formula, space group, system, method, remark, average bond length at the dopant site (10 nearest neighbors) [Å]
La2Cu2O5, "Pbam, No. 55", "La-site W (W_La), sublattice concentration 1/8", r²SCAN, doubtful: a label or description may not fit the structure that was computed, 2.408
Mg2Sn5, "P4/mbm, No. 127", "Sn-site Pb (Pb_Sn) (site 1 of 2), 5% Pb-doped", r²SCAN, "doubtful: the cells may differ in a second way, such as a distortion that only some of them made, so their differences needn't come from the stated change", 3.226